Simulation summary

Calculations on SnSiO4 (#216) with PBEsol yield a ΔEf of -2.02 eV atom⁻¹.

Calculations on α-quartz SiO2 with PBEsol (remark: doubtful: it includes the strain energy of another functional's geometry) yield a ΔEf of -2.87 eV atom⁻¹. Experimentally, SiO2 (P3221) has a formation enthalpy of -910.94 kJ/mol (alpha, 298 K).

With AM05, we obtain for Ge2Ga2Te5 (#160) (remark: doubtful: it includes the strain energy of another functional's geometry) a ΔEf of -0.16 eV atom⁻¹.

With PBEsol, we obtain for Cd2Zn3Se5 (#160) a ΔEf of -0.60 eV atom⁻¹.

With PET-OMAD-S (machine-learned potential), we obtain for Ta2CSi (#26) (remark: doubtful: it relaxed to a cell whose proportions differ from the given one's by over 8%) a ΔEf of -0.22 eV atom⁻¹.

With PBE, we obtain for V8CrAu2Al (#47) a ΔEf of -0.07 eV atom⁻¹.

With LDA, we obtain for Sn3Si5 (#156) (remark: doubtful: it includes the strain energy of another functional's geometry) a ΔEf of 0.14 eV atom⁻¹.

Calculations on CaCu5 (#191) with TPSS (remark: doubtful: it includes the strain energy of another functional's geometry) yield a ΔEf of -0.06 eV atom⁻¹.

Calculations on AuAg2CuIn (#160) with PET-MAD-S 1.6 (machine-learned potential) yield a ΔEf of 0.08 eV atom⁻¹.

With r²SCAN, we obtain for fluorite ZrO2 (remark: doubtful: it includes the strain energy of another functional's geometry) a ΔEf of -3.75 eV atom⁻¹. Experimentally, ZrO2 (phase not stated) has a formation enthalpy of -1095 kJ/mol (298 K).

Calculations on CaAu3 (#139) with PBEsol yield a ΔEf of -0.53 eV atom⁻¹.

Calculations on Mg8Gd3CuZn6 (#189) with PBE+U yield a ΔEf of -0.15 eV atom⁻¹.

With LDA, we obtain for Zn3CdS3Se (#38) a ΔEf of -0.78 eV atom⁻¹.

Calculations on Na3PS2Se2 (#4) with MACE-MPA-0 (machine-learned potential) yield a ΔEf of -0.83 eV atom⁻¹.

Calculations on Ir3Ag2Cu (#156) with PBEsol (remark: doubtful: it includes the strain energy of another functional's geometry) yield a ΔEf of 0.23 eV atom⁻¹.

Calculations on Sr3MnSi2O8 (#15) with PBE+U yield a ΔEf of -3.22 eV atom⁻¹.

Calculations on Ti2TaAlRu4 (#123) with PET-OMat-S (machine-learned potential) yield a ΔEf of -0.72 eV atom⁻¹.

Calculations on HgSO4 (#216) with r2SCAN+rVV10 yield a ΔEf of -0.93 eV atom⁻¹. In the lab, HgSO4 (Pmn21) shows a formation enthalpy of -1.204 eV/atom (291 K).

With PBE, we obtain for YAgSb2 (#129) a ΔEf of -0.62 eV atom⁻¹.

Calculations on Cu5CdO6 (Cm) with PBE+D3(BJ) (remark: doubtful: it includes the strain energy of another functional's geometry) yield a ΔEf of -0.48 eV atom⁻¹.

Calculations on Ru2NiCu (#166) with PET-OMat-S (machine-learned potential) yield a ΔEf of 0.23 eV atom⁻¹.

With PBEsol, we obtain for C49 HfSi2 (Cmcm) a ΔEf of -0.66 eV atom⁻¹.

Calculations on NbSnSSe3 (#156) with PET-MAD-S 1.6 (machine-learned potential) (remark: doubtful: it includes the strain energy of another functional's geometry) yield a ΔEf of -0.55 eV atom⁻¹.

Calculations on LaYRu6Sn4 (#191) with PET-OMat-S (machine-learned potential) yield a ΔEf of -0.13 eV atom⁻¹.

With LAK, we obtain for MnCo2Ni (#123) (remark: doubtful: it includes the strain energy of another functional's geometry) a ΔEf of 0.10 eV atom⁻¹.

With PBE, we obtain for ZrN (#194) (remark: doubtful: it includes the strain energy of another functional's geometry) a ΔEf of -1.43 eV atom⁻¹. Experiment gives ZrN (Fm-3m) a formation enthalpy of -87 kcal/mol (298 K).

With r²SCAN, we obtain for Mn3Al (#139) (remark: doubtful: it includes the strain energy of another functional's geometry) a ΔEf of -0.15 eV atom⁻¹.

With PBE+D3(BJ), we obtain for HfSSe (#164) (38% unlike-species pairs, P-3m1 ordering) a ΔEf of -1.51 eV atom⁻¹.

With PET-OMAD-S (machine-learned potential), we obtain for BaSrCa2Sn2 (Pmn21) a ΔEf of -0.71 eV atom⁻¹.

Calculations on Mg2AsCl (#160) with MACE-MPA-0 (machine-learned potential) (remark: doubtful: it relaxed to a cell whose proportions differ from the given one's by over 8%) yield a ΔEf of -0.88 eV atom⁻¹.

Calculations on Pb5Ga3 (Pmmm) with PBEsol yield a ΔEf of 0.07 eV atom⁻¹.

With RPBE, we obtain for Cd7Ge (#123) (remark: doubtful: it includes the strain energy of another functional's geometry) a ΔEf of 0.09 eV atom⁻¹.